DFT results

Formula  Space group  Case  Theory  Surface energy [J/m2]
monoclinic AlO₈RbTi₃  Cm, No. 8  (010) face  r2SCAN meta-GGA  1.48